Relaxed structures from a DFT study of interstitial H near the interface of amorphous La2O3 on amorphous HfO2

They can include metastable forms and reference structures, such as a clean host or a free molecule. Learned potentials proposed many of the starting structures, and made any amorphous part.

A periodic cell (HHf40La36O134, charge +1), relaxed in r2SCAN:
211
Lattice="11 0 0 0 11 0 0 0 24.8596" pbc="T T T"
La 1.951 9.277 0.036
O 4.426 6.211 0.308
Hf 9.627 7.177 0.297
O 8.248 2.232 0.36
La 1.138 4.832 0.431
O 0.532 7.513 0.8
La 7.61 10.617 0.908
O 0.704 10.905 0.889
La 4.441 1.988 1.116
La 7.537 4.425 1.395
O 8.838 8.573 1.433
O 0.285 3.015 1.557
O 9.526 5.635 1.626
O 5.899 8.631 1.572
O 2.871 8.641 2.026
O 6.039 0.621 2.325
O 4.308 3.742 2.557
La 4.037 6.04 2.788
O 1.55 5.654 2.942
La 0.79 0.8 2.987
O 6.423 5.859 3.021
O 3.266 0.873 3.215
La 0.843 7.907 3.22
La 4.559 9.812 3.204
O 9.461 0.207 3.403
La 7.75 7.8 3.39
O 8.099 3.51 3.489
La 10.562 4.218 3.602
La 7.569 1.266 4.079
O 9.818 7.771 4.419
O 1.115 9.965 4.446
O 1.009 2.614 4.55
La 3.488 2.798 4.599
O 6.686 9.503 4.571
O 3.941 8.202 4.945
La 6.55 4.617 5.048
O 4.162 5.087 5.038
O 5.821 2.402 5.534
La 9.921 10.05 5.64
O 7.354 6.646 5.797
O 10.027 4.319 5.869
O 8.645 0.949 6.22
La 2.694 10.436 6.206
O 0.78 7.48 6.516
La 5.756 8.291 6.474
La 2.79 6.374 6.587
La 9.646 6.508 6.589
O 2.788 1.847 6.752
La 0.426 2.593 6.911
O 5.089 10.432 7.154
O 0.633 10.748 7.163
La 6.723 1.076 7.49
O 9.151 8.804 7.572
O 1.677 4.481 7.745
O 3.16 8.551 7.812
O 4.537 5.51 8.067
La 3.889 3.275 8.351
La 0.715 8.776 8.501
O 6.556 2.965 8.819
O 9.435 6.209 8.96
O 5.965 7.936 9.105
O 0.189 2.251 9.36
La 4.407 9.867 9.424
O 7.403 10.956 9.535
O 4.323 1.214 9.631
La 7.572 4.879 9.597
La 8.154 8.53 9.604
H 10.062 3.041 9.95
La 0.634 5.028 9.992
O 1.806 7.024 9.998
O 2.095 10.237 9.989
La 4.12 6.497 10.085
La 9.585 0.605 10.316
O 2.808 3.879 10.417
O 10.287 9.412 10.402
O 9.375 3.565 10.514
La 2.043 1.36 10.754
La 6.069 1.841 11.171
O 5.838 4.183 11.224
O 3.947 8.53 11.573
O 7.771 6.055 11.677
La 1.361 8.804 11.782
O 8.295 1.281 12.115
O 0.035 1.211 12.25
O 10.816 7.05 12.34
O 7.763 9.621 12.323
O 3.83 1.633 12.353
O 4.392 5.89 12.441
O 0.943 4.63 12.451
La 9.706 3.192 12.946
La 3.155 3.867 12.857
Hf 6.393 5.209 12.909
La 8.703 7.728 13.089
O 2.058 10.728 13.199
O 7.26 3.383 13.388
Hf 4.228 7.708 13.379
Hf 8.029 0.05 13.645
O 6.03 0.812 13.609
O 2.214 7.507 13.63
O 6.239 7.259 13.695
Hf 0.735 6.166 13.855
Hf 3.895 0.396 14.005
Hf 0.445 0.523 14.195
O 9.902 9.883 14.162
O 4.412 9.459 14.431
O 5.232 4.409 14.514
O 9.569 1.481 14.559
O 1.27 2.314 14.604
O 10.571 4.569 14.739
O 7.88 5.856 14.804
O 2.374 5.042 14.906
O 4.158 2.057 15.04
Hf 6.285 2.513 14.951
O 10.295 7.249 15.021
O 7.63 9.022 15.432
O 4.456 7.08 15.505
O 7.469 0.838 15.692
Hf 6.574 7.167 15.769
O 2.665 10.898 15.872
Hf 1.111 3.723 15.999
O 8.069 3.385 16.084
Hf 4.119 4.918 16.149
Hf 9.689 8.931 16.074
O 10.968 0.066 16.241
Hf 9.347 5.425 16.155
O 5.085 0.057 16.44
Hf 3.937 9.122 16.415
Hf 9.27 1.467 16.707
O 5.439 3.046 16.871
O 2.899 3.455 16.888
O 0.368 5.686 16.888
O 8.621 7.201 17.019
Hf 6.804 10.314 17.037
Hf 3.752 1.56 17.171
O 10.655 2.944 17.175
O 5.921 5.603 17.225
O 2.217 8.398 17.19
O 5.747 8.496 17.228
O 8.805 10.455 17.428
O 3.32 6.064 17.645
Hf 1.433 10.367 17.558
O 10.832 8.939 17.74
Hf 7.082 3.696 17.884
O 1.834 1.41 18.035
O 8.738 4.91 18.074
O 7.857 1.84 18.211
O 3.479 10.357 18.245
Hf 1.399 6.635 18.296
O 1.403 4.534 19.005
Hf 4.809 6.281 18.981
O 6.226 10.369 18.98
O 10.081 1.084 19.082
O 4.593 1.73 19.136
Hf 0.563 2.658 19.178
Hf 8.859 6.544 19.21
O 8.449 8.53 19.21
Hf 9.828 10.039 19.317
O 10.832 6.981 19.649
O 0.904 10.357 19.56
O 6.819 6.536 19.664
O 4.421 4.583 19.848
O 7.01 3.453 19.883
Hf 4.447 10.832 19.943
O 2.692 6.675 20.086
O 4.754 7.988 20.068
Hf 6.659 8.665 20.14
Hf 8.418 1.891 20.347
O 9.928 3.321 20.317
Hf 5.225 2.873 20.804
Hf 2.406 4.711 20.832
O 8.46 10.791 20.77
O 1.701 2.638 20.854
O 3.127 9.691 21.141
O 10.322 9.153 21.229
O 9.041 5.896 21.28
O 5.719 9.995 21.4
O 0.619 5.244 21.496
Hf 1.201 9.992 21.471
O 6.68 1.7 21.644
O 4.101 1.1 21.655
Hf 3.59 7.691 21.835
O 7.54 7.99 21.793
Hf 10.803 7.065 21.926
O 3.696 3.536 22.062
Hf 10.1 4.075 22.281
O 6.085 4.283 22.284
O 9.069 2.23 22.411
O 1.517 8.169 22.424
Hf 7.322 5.982 22.473
Hf 8.542 9.618 22.526
O 2.967 5.893 22.583
O 1.079 0.467 22.715
O 5.354 6.738 22.685
Hf 2.443 2.074 22.863
Hf 4.987 10.77 23.117
O 9.674 8.128 23.341
O 0.631 3.17 23.375
O 8.368 4.438 23.414
Hf 7.243 2.608 23.468
Hf 4.47 4.817 23.621
O 4.103 8.88 23.637
O 10.59 5.801 23.653
O 6.696 9.487 23.826
O 9.08 10.778 23.96
O 3.356 0.633 24.131
O 6.053 1.023 24.221
O 7.404 6.672 24.432
O 3.049 3.48 24.459
La 10.456 1.501 24.591
Hf 5.68 7.809 24.633
O 5.842 3.669 24.726

A periodic cell (HHf40La36O134, charge -1), relaxed in r2SCAN:
211
Lattice="11 0 0 0 11 0 0 0 24.8596" pbc="T T T"
La 1.981 9.137 0.091
O 4.43 6.167 0.272
Hf 9.667 7.079 0.336
O 8.28 2.193 0.355
La 1.236 4.669 0.361
O 0.585 7.333 0.858
O 0.762 10.822 0.857
La 7.669 10.552 0.983
La 4.321 1.946 1.103
O 8.862 8.466 1.449
O 0.307 3 1.499
La 7.546 4.362 1.473
O 5.894 8.563 1.578
O 9.502 5.587 1.703
O 2.879 8.502 2.06
O 5.944 0.594 2.222
O 3.566 3.834 2.309
La 3.977 6.031 2.826
O 9.306 0.188 3.033
La 0.649 0.792 2.952
O 6.303 5.713 3.024
O 3.178 0.84 3.128
La 4.517 9.794 3.212
La 0.726 7.96 3.308
La 7.632 7.693 3.412
O 8.101 3.498 3.545
La 10.528 4.272 3.691
O 1.497 5.872 3.764
La 7.47 1.252 3.975
La 3.347 2.795 4.519
O 9.677 7.85 4.452
O 6.558 9.426 4.469
O 0.978 10.028 4.455
O 0.845 2.549 4.555
O 4.188 4.956 5.006
O 3.822 8.219 4.963
O 5.677 2.289 5.212
La 6.497 4.523 5.322
La 9.809 10.028 5.706
O 7.26 6.695 5.781
O 9.927 4.399 5.865
O 8.419 0.842 6.051
La 2.588 10.525 6.209
La 2.529 6.418 6.304
O 0.598 7.697 6.507
La 5.628 8.287 6.529
La 9.54 6.572 6.63
O 2.737 1.932 6.71
La 0.335 2.645 6.952
O 5.082 10.533 7.112
O 0.491 10.877 7.177
La 6.652 1.312 7.448
O 1.581 4.561 7.625
O 9.049 8.851 7.653
O 6.293 3.631 7.818
O 4.222 5.9 7.839
O 3.01 8.797 7.787
La 3.816 3.505 8.226
H 8.724 2.458 8.433
La 0.617 8.869 8.548
O 9.581 5.996 8.926
O 5.864 8.168 9.054
La 4.36 10.032 9.33
O 0.572 2.371 9.351
La 7.826 4.624 9.512
O 7.262 0.188 9.588
O 4.41 1.432 9.564
La 8.008 8.937 9.724
La 3.985 6.648 9.942
La 0.552 4.943 9.967
O 1.701 7.141 10.018
O 2.078 10.334 10.028
La 9.691 1.074 10.157
O 2.908 4.144 10.371
O 10.206 9.645 10.386
La 2.134 1.441 10.747
O 9.415 3.546 10.729
O 5.965 4.041 11.114
La 6.094 1.724 11.312
O 3.952 8.61 11.564
O 7.81 6.025 11.66
La 1.334 8.855 11.765
O 8.364 1.208 12.13
O 0.117 1.322 12.255
O 4.485 5.91 12.309
O 3.88 1.655 12.401
O 10.826 7.078 12.364
O 7.656 9.556 12.353
O 0.985 4.649 12.461
La 3.197 3.96 12.749
Hf 6.419 5.153 12.778
La 9.69 3.241 12.96
La 8.704 7.677 13.077
O 2.082 10.71 13.24
Hf 4.284 7.715 13.305
O 7.239 3.33 13.371
O 6.054 0.769 13.626
O 2.281 7.473 13.571
Hf 8.074 10.996 13.632
O 6.272 7.203 13.68
Hf 0.781 6.173 13.837
Hf 3.902 0.373 14.025
Hf 0.447 0.552 14.14
O 9.91 9.869 14.116
O 4.452 9.437 14.427
O 5.248 4.394 14.472
O 9.598 1.469 14.58
O 1.336 2.267 14.665
O 10.643 4.578 14.759
O 7.951 5.839 14.815
O 2.422 5.025 14.898
Hf 6.317 2.481 14.958
O 10.353 7.25 15.036
O 4.217 2.003 15.09
O 7.682 8.969 15.444
O 4.489 7.058 15.48
O 7.503 0.786 15.693
Hf 6.597 7.118 15.739
O 2.739 10.865 15.91
Hf 1.163 3.708 15.996
O 8.104 3.34 16.073
Hf 4.158 4.892 16.116
Hf 9.75 8.928 16.061
Hf 9.412 5.435 16.163
O 0.007 10.986 16.21
Hf 3.985 9.079 16.408
O 5.137 0.005 16.488
Hf 9.309 1.43 16.688
O 5.487 3.028 16.878
O 2.949 3.431 16.892
O 0.417 5.673 16.911
Hf 6.856 10.254 17.039
O 8.704 7.185 17.05
Hf 3.794 1.525 17.175
O 10.705 2.899 17.172
O 5.97 5.576 17.2
O 2.25 8.363 17.17
O 5.789 8.439 17.226
O 8.853 10.429 17.442
O 3.367 6.043 17.633
Hf 1.475 10.328 17.557
O 10.876 8.905 17.75
Hf 7.139 3.664 17.877
O 1.875 1.365 18.044
O 8.792 4.877 18.068
O 7.918 1.815 18.215
Hf 1.45 6.623 18.298
O 3.513 10.287 18.274
O 1.444 4.498 18.997
Hf 4.864 6.251 18.957
O 6.278 10.316 18.99
O 10.136 1.034 19.113
O 4.643 1.679 19.136
Hf 0.594 2.621 19.165
Hf 8.914 6.516 19.201
O 8.494 8.498 19.226
Hf 9.876 9.996 19.335
O 6.871 6.502 19.645
O 0.955 10.288 19.572
O 10.881 6.948 19.661
O 4.481 4.553 19.822
O 7.061 3.426 19.88
Hf 4.494 10.778 19.947
O 2.733 6.641 20.084
O 4.801 7.945 20.069
Hf 6.707 8.62 20.155
O 9.964 3.28 20.316
Hf 8.459 1.844 20.358
O 1.74 2.594 20.833
Hf 5.279 2.834 20.785
Hf 2.45 4.673 20.812
O 8.506 10.74 20.797
O 3.176 9.639 21.161
O 9.085 5.852 21.283
O 10.361 9.097 21.252
O 5.763 9.945 21.412
O 0.663 5.19 21.496
Hf 1.244 9.926 21.483
O 4.144 1.049 21.649
O 6.725 1.665 21.628
Hf 3.637 7.637 21.842
O 7.588 7.934 21.803
Hf 10.84 7.006 21.945
O 3.744 3.496 22.007
Hf 10.129 4.025 22.28
O 6.126 4.228 22.303
O 9.103 2.177 22.417
O 1.559 8.104 22.437
Hf 7.367 5.931 22.485
O 3.003 5.837 22.576
Hf 8.579 9.555 22.557
O 1.093 0.434 22.673
O 5.394 6.681 22.666
Hf 2.492 2.005 22.801
Hf 5.022 10.706 23.133
O 0.66 3.112 23.363
O 8.405 4.388 23.407
O 9.723 8.068 23.378
Hf 7.262 2.558 23.494
Hf 4.516 4.767 23.608
O 4.131 8.812 23.649
O 10.63 5.724 23.655
O 6.725 9.426 23.836
O 9.1 10.717 23.992
O 3.374 0.571 24.114
O 6.07 0.987 24.194
O 3.08 3.381 24.344
O 7.431 6.607 24.437
La 10.482 1.429 24.576
Hf 5.71 7.75 24.648
O 5.843 3.62 24.768

A periodic cell (HHf40La36O134, charge +1), relaxed in r2SCAN:
211
Lattice="11 0 0 0 11 0 0 0 24.8596" pbc="T T T"
La 1.981 9.158 0.078
La 1.23 4.698 0.303
O 4.431 6.16 0.287
Hf 9.673 7.108 0.336
O 8.276 2.166 0.367
O 0.599 7.339 0.845
La 7.614 10.545 0.909
O 0.727 10.819 0.87
La 4.369 1.944 1.093
O 8.89 8.519 1.445
O 0.315 3.03 1.507
La 7.573 4.361 1.456
O 5.922 8.565 1.573
O 9.492 5.641 1.734
O 2.907 8.531 2.049
O 5.999 0.592 2.248
O 3.713 3.8 2.361
La 4.036 6.013 2.83
La 0.757 0.782 2.96
O 6.368 5.718 3.042
O 3.243 0.821 3.165
La 4.563 9.783 3.204
La 0.791 7.947 3.29
O 9.486 0.141 3.387
La 7.705 7.696 3.392
O 8.155 3.477 3.53
La 10.583 4.263 3.652
O 1.562 5.857 3.767
La 7.563 1.238 3.987
O 0.939 2.572 4.545
La 3.445 2.789 4.527
O 9.745 7.824 4.469
O 6.632 9.435 4.501
O 1.098 9.991 4.455
O 4.265 4.96 5.039
O 3.894 8.198 4.992
O 5.756 2.269 5.236
La 6.588 4.512 5.293
La 9.875 10.065 5.655
O 7.331 6.676 5.783
O 9.969 4.331 5.879
O 8.518 0.928 6.166
La 2.681 10.499 6.178
La 2.638 6.394 6.326
O 0.694 7.6 6.547
La 5.733 8.304 6.498
La 9.619 6.541 6.569
O 2.773 1.953 6.741
La 0.399 2.602 6.868
O 5.079 10.509 7.122
O 0.608 10.835 7.136
La 6.61 1.255 7.397
O 9.092 8.809 7.631
O 1.529 4.489 7.78
O 3.087 8.736 7.825
O 6.478 3.566 7.886
O 4.245 5.776 7.934
La 3.803 3.448 8.309
La 0.726 8.869 8.498
O 9.37 6.222 8.972
O 5.95 8.117 9.053
O 0.136 2.056 9.329
La 4.385 10.015 9.369
O 7.294 0.58 9.609
O 4.335 1.378 9.588
La 7.743 4.615 9.563
La 8.223 8.235 9.632
H 10.498 2.709 9.772
La 0.615 5.119 10.05
La 4.121 6.674 9.969
O 1.782 7.119 10.036
O 2.073 10.31 10.039
La 9.461 0.477 10.421
O 2.735 3.894 10.417
O 10.245 9.293 10.444
O 9.504 3.558 10.56
La 2.052 1.391 10.815
O 5.931 4.093 11.106
La 6.055 1.752 11.331
O 7.703 6.16 11.548
O 3.964 8.596 11.569
La 1.352 8.811 11.792
O 8.311 1.287 12.227
O 0.041 1.17 12.267
O 4.451 5.897 12.325
O 10.805 6.991 12.327
O 7.829 9.672 12.279
O 3.823 1.622 12.399
O 0.965 4.611 12.47
La 3.177 3.912 12.823
Hf 6.411 5.215 12.8
La 9.733 3.172 12.913
La 8.716 7.741 13.07
O 2.071 10.709 13.234
Hf 4.253 7.704 13.333
O 7.248 3.398 13.357
O 6.04 0.79 13.65
O 2.243 7.457 13.583
Hf 8.062 0.025 13.722
O 6.256 7.256 13.658
Hf 0.744 6.146 13.856
Hf 3.893 0.381 14.053
Hf 0.461 0.506 14.218
O 9.922 9.856 14.172
O 4.415 9.434 14.426
O 5.238 4.428 14.464
O 9.584 1.449 14.598
O 1.29 2.292 14.613
O 10.588 4.548 14.739
O 7.91 5.859 14.753
O 2.39 5.023 14.9
Hf 6.307 2.537 14.951
O 10.314 7.235 15.01
O 4.188 2.056 15.065
O 7.643 9.028 15.397
O 4.472 7.059 15.474
O 7.473 0.841 15.723
Hf 6.584 7.146 15.733
O 2.681 10.886 15.886
Hf 1.127 3.708 15.995
O 8.074 3.395 16.072
Hf 4.141 4.896 16.129
Hf 9.349 5.408 16.13
Hf 9.705 8.895 16.086
O 10.989 0.029 16.259
O 5.089 0.025 16.439
Hf 3.952 9.083 16.406
Hf 9.297 1.432 16.729
O 5.459 3.058 16.87
O 2.913 3.437 16.889
O 0.374 5.668 16.884
O 8.622 7.187 16.993
Hf 6.812 10.29 17.033
Hf 3.771 1.547 17.176
O 10.682 2.91 17.176
O 5.947 5.595 17.195
O 2.223 8.367 17.168
O 5.767 8.467 17.203
O 8.815 10.417 17.433
O 3.343 6.045 17.627
Hf 1.456 10.331 17.571
O 10.85 8.899 17.749
Hf 7.107 3.688 17.89
O 1.865 1.373 18.049
O 8.77 4.891 18.061
O 7.878 1.831 18.215
Hf 1.417 6.602 18.289
O 3.499 10.298 18.255
O 1.422 4.503 18.994
Hf 4.835 6.256 18.962
O 6.252 10.325 18.979
O 10.103 1.043 19.063
O 4.63 1.687 19.128
Hf 0.582 2.623 19.167
Hf 8.888 6.506 19.217
O 8.479 8.488 19.214
Hf 9.849 9.999 19.325
O 6.845 6.503 19.641
O 0.925 10.311 19.573
O 10.861 6.939 19.655
O 4.463 4.551 19.818
O 7.048 3.44 19.889
Hf 4.472 10.784 19.941
O 2.721 6.637 20.081
O 4.782 7.952 20.067
Hf 6.689 8.622 20.144
O 9.95 3.276 20.313
Hf 8.438 1.851 20.351
O 1.728 2.599 20.834
Hf 5.264 2.838 20.787
Hf 2.436 4.674 20.815
O 8.492 10.746 20.779
O 10.344 9.097 21.239
O 3.157 9.645 21.156
O 9.066 5.846 21.28
O 5.749 9.953 21.399
O 0.648 5.193 21.498
Hf 1.226 9.933 21.48
O 4.128 1.053 21.646
O 6.712 1.668 21.631
Hf 3.617 7.638 21.839
O 7.572 7.936 21.794
Hf 10.829 7.011 21.936
O 3.733 3.501 22.014
Hf 10.114 4.025 22.275
O 6.12 4.228 22.306
O 9.093 2.18 22.414
O 1.544 8.108 22.432
Hf 7.357 5.934 22.493
Hf 8.576 9.556 22.534
O 2.989 5.838 22.587
O 1.087 0.433 22.684
O 5.384 6.678 22.674
Hf 2.486 2.006 22.805
Hf 5.005 10.705 23.119
O 0.653 3.119 23.358
O 8.397 4.384 23.421
O 9.715 8.075 23.37
Hf 7.261 2.555 23.489
Hf 4.513 4.764 23.608
O 4.121 8.813 23.642
O 10.611 5.731 23.656
O 6.709 9.428 23.828
O 9.087 10.728 23.965
O 3.367 0.568 24.117
O 6.062 0.977 24.196
O 3.08 3.379 24.361
O 7.429 6.619 24.442
La 10.482 1.432 24.571
Hf 5.696 7.741 24.643
O 5.851 3.619 24.767

A periodic cell (HHf40La36O134, charge +1), relaxed in r2SCAN:
211
Lattice="11 0 0 0 11 0 0 0 24.8596" pbc="T T T"
La 1.973 9.168 0.083
La 1.22 4.69 0.32
O 4.417 6.164 0.286
O 8.273 2.159 0.371
Hf 9.675 7.123 0.351
O 0.594 7.36 0.871
La 7.587 10.568 0.888
O 0.706 10.819 0.887
La 4.359 1.958 1.089
O 8.863 8.545 1.428
O 0.292 3.036 1.528
La 7.608 4.349 1.462
O 5.896 8.573 1.576
O 9.492 5.66 1.758
O 2.891 8.549 2.067
O 5.999 0.62 2.26
O 3.644 3.817 2.354
La 4.02 6.005 2.816
La 0.761 0.824 2.963
O 6.351 5.703 3.026
O 3.239 0.849 3.135
La 4.55 9.804 3.222
La 0.81 7.99 3.317
La 7.654 7.723 3.359
O 9.51 0.196 3.485
O 8.164 3.492 3.582
La 10.593 4.274 3.73
O 1.534 5.89 3.821
La 7.542 1.241 4.012
O 9.71 7.913 4.425
La 3.442 2.782 4.535
O 6.582 9.425 4.49
O 1.084 10.053 4.488
O 0.961 2.594 4.578
O 4.257 4.965 5.024
O 3.829 8.254 5.029
O 5.752 2.271 5.26
La 6.569 4.53 5.275
La 9.884 10.13 5.671
O 7.307 6.7 5.751
O 10.052 4.413 5.987
O 8.436 0.881 6.217
La 2.657 10.437 6.229
La 2.592 6.391 6.327
La 9.582 6.718 6.465
O 0.691 7.733 6.492
La 5.653 8.241 6.553
O 2.836 1.904 6.751
La 0.533 2.594 6.958
O 5.064 10.466 7.119
O 0.538 10.922 7.214
La 6.528 1.231 7.42
O 1.748 4.519 7.684
O 9.152 8.687 7.783
O 6.41 3.567 7.885
H 9.855 4.739 7.859
O 4.366 5.887 7.875
O 3.062 8.741 7.878
La 3.917 3.493 8.265
O 9.709 5.357 8.615
La 0.647 8.896 8.554
O 5.892 8.149 9.121
O 0.423 2.453 9.421
La 4.341 10.035 9.405
O 4.519 1.408 9.531
La 7.523 4.745 9.545
O 7.374 0.207 9.551
La 7.975 8.992 9.804
La 0.772 4.932 9.996
La 4.031 6.688 9.96
O 1.715 7.111 9.989
O 2.056 10.369 10.036
La 9.704 0.964 10.204
O 2.909 4.03 10.38
O 8.597 3.077 10.533
O 10.226 9.564 10.46
La 2.121 1.466 10.778
O 5.82 4.131 11.134
La 6.244 1.799 11.309
O 3.917 8.613 11.572
O 7.854 5.938 11.674
La 1.31 8.85 11.793
O 8.409 1.067 12.21
O 0.091 1.362 12.228
O 4.432 5.922 12.343
O 10.823 7.007 12.314
O 3.89 1.636 12.359
O 0.993 4.589 12.432
O 7.611 9.479 12.351
La 3.229 3.905 12.814
Hf 6.378 5.178 12.829
La 9.581 3.18 12.888
La 8.721 7.629 13.083
O 2.046 10.734 13.207
O 7.195 3.302 13.325
Hf 4.244 7.715 13.333
O 6.043 0.758 13.62
O 2.237 7.476 13.582
O 6.253 7.196 13.664
Hf 8.024 10.885 13.688
Hf 0.766 6.125 13.819
Hf 3.886 0.376 13.997
O 9.895 9.856 14.126
Hf 0.427 0.573 14.156
O 4.436 9.447 14.422
O 5.243 4.392 14.477
O 9.616 1.531 14.583
O 1.381 2.256 14.637
O 10.597 4.524 14.705
O 7.918 5.819 14.785
O 2.406 5.017 14.884
Hf 6.303 2.449 14.959
O 10.335 7.217 14.998
O 4.206 2.011 15.056
O 7.663 8.981 15.41
O 4.478 7.063 15.476
O 7.511 0.781 15.687
Hf 6.587 7.12 15.739
O 2.732 10.868 15.899
Hf 1.145 3.691 15.972
O 8.078 3.349 16.061
Hf 4.145 4.886 16.13
Hf 9.385 5.389 16.136
Hf 9.732 8.887 16.062
O 0.004 0.009 16.202
Hf 3.973 9.091 16.408
O 5.138 0.027 16.482
Hf 9.308 1.428 16.699
O 5.464 3.022 16.866
O 2.926 3.426 16.88
O 0.397 5.655 16.872
O 8.673 7.168 17.008
Hf 6.844 10.261 17.051
Hf 3.779 1.524 17.169
O 10.692 2.91 17.162
O 5.951 5.574 17.195
O 2.246 8.363 17.166
O 5.785 8.448 17.215
O 8.848 10.41 17.423
Hf 1.464 10.326 17.548
O 3.35 6.035 17.628
O 10.867 8.892 17.731
Hf 7.114 3.662 17.872
O 1.864 1.364 18.038
O 8.774 4.871 18.055
O 7.89 1.807 18.202
Hf 1.426 6.601 18.283
O 3.505 10.294 18.263
O 1.428 4.501 18.994
Hf 4.843 6.251 18.961
O 6.267 10.315 18.992
O 10.118 1.037 19.066
O 4.63 1.68 19.134
Hf 0.589 2.62 19.158
Hf 8.895 6.501 19.199
O 8.483 8.486 19.212
Hf 9.862 9.993 19.315
O 6.853 6.499 19.636
O 10.863 6.933 19.648
O 0.936 10.292 19.56
O 4.468 4.55 19.823
O 7.049 3.422 19.875
Hf 4.482 10.78 19.942
O 2.722 6.637 20.078
O 4.789 7.943 20.074
Hf 6.695 8.612 20.151
Hf 8.446 1.845 20.344
O 9.956 3.271 20.312
O 1.732 2.596 20.832
Hf 5.268 2.832 20.783
Hf 2.439 4.673 20.812
O 8.506 10.744 20.777
O 10.349 9.091 21.238
O 3.165 9.644 21.161
O 9.07 5.842 21.287
O 5.754 9.946 21.407
O 0.653 5.193 21.505
Hf 1.232 9.929 21.471
O 6.717 1.666 21.631
O 4.131 1.05 21.65
Hf 3.62 7.636 21.839
O 7.579 7.932 21.804
Hf 10.83 7.009 21.94
O 3.739 3.498 22.014
Hf 10.115 4.026 22.274
O 6.13 4.223 22.31
O 9.091 2.184 22.414
O 1.547 8.107 22.43
Hf 7.365 5.931 22.506
Hf 8.586 9.555 22.529
O 2.996 5.836 22.582
O 1.087 0.428 22.681
O 5.39 6.676 22.682
Hf 2.486 2.005 22.802
Hf 4.998 10.701 23.119
O 0.652 3.117 23.363
O 8.404 4.383 23.437
O 9.726 8.083 23.378
Hf 7.259 2.56 23.484
Hf 4.514 4.765 23.607
O 4.116 8.81 23.645
O 10.615 5.737 23.668
O 6.7 9.43 23.832
O 9.076 10.739 23.957
O 3.361 0.569 24.123
O 6.052 0.984 24.195
O 3.078 3.382 24.359
O 7.43 6.62 24.454
La 10.479 1.428 24.564
Hf 5.692 7.74 24.644
O 5.856 3.631 24.779
